Simulation summary

Calculations on CuSbOS in P4/nmm, no. 129 with r2SCAN+SOC yield a band gap Eg including spin-orbit coupling (r2SCAN) of 0.43 eV.

With r2SCAN+SOC, we obtain for Rb2PtClF3 in Amm2 a band gap Eg including spin-orbit coupling (r2SCAN) of 2.30 eV.